compound & symmetry & functional & result \\
\hline
Na4Ca2MgGe2N6 & C2/m & r2SCAN meta-GGA & calculated band gap 2.21 eV \\
La2CuSi & Amm2 & r2SCAN meta-GGA & largest atomic moment 0.17 μB; magnetisation 0.10 T; size of the spin polarisation at Fermi level 31 %; lead of parallel spins over the best other order 10 meV per magnetic atom \\